| compound | space group | system | functional | remark | result |
|---|---|---|---|---|---|
| face-centered cubic iridium | - | substitutional Au dopant | r2SCAN meta-GGA | the same calculation in PBEsol missed its lab check | isotropic principal value of the elastic dipole (positive if it expands the crystal) 6.9 eV |
| B2 ruthenium aluminide | - | Co substitutional on Al | RPBE | not checked against measurements | isotropic principal value of the elastic dipole (positive if it expands the crystal) -2.0 eV |
| cubic zirconium nitride | - | Si substitutional on Zr | r2SCAN meta-GGA | not checked against measurements | isotropic principal value of the elastic dipole (positive if it expands the crystal) -10.4 eV |
| rock-salt tantalum carbide | - | Ti substitutional on Ta | r2SCAN meta-GGA | not checked against measurements | isotropic principal value of the elastic dipole (positive if it expands the crystal) -3.5 eV |
| diamond-cubic germanium | - | Cu at an interstitial site, global-minimum configuration found for each charge state | DD-r2SCAN | - | isotropic principal value of the elastic dipole (positive if it expands the crystal) (charge +1, Fermi level at the valence band top) 4.3 eV |
| diamond cubic Si | Fd-3m | interstitial Sc, in its lowest form at each charge | r2SCAN meta-GGA | - | isotropic principal value of the elastic dipole (positive if it expands the crystal) (charge +3, Fermi level at the valence band top) 11.0 eV |
| fcc copper | - | substitutional Cr dopant | DFT (PBEsol) | this method missed its lab check | isotropic principal value of the elastic dipole (positive if it expands the crystal) 2.9 eV |
| zinc-blende Si0.5Ge0.5 | - | He at an interstitial site, ordered phase of the alloy, lowest-energy point on the hopping path | HSE06 hybrid DFT | a rival form or path lies close; not checked against measurements | isotropic principal value of the elastic dipole (positive if it expands the crystal) (charge 0) 2.2 eV |